DFT results

According to DFT-HSE06, tetragonal TiCdMg₂ intermetallic (#123) has a DOS within ~0.4 eV of EF of 0.621 states/eV per atom and a highest zone-center phonon frequency of the computed cell of 294.2 1/cm.
At the OFR2 level, trigonal ordered SnSSe₀.₇₅Te₀.₂₅ (#156) shows a DOS within ~0.4 eV of EF of 0.170 states/eV per atom.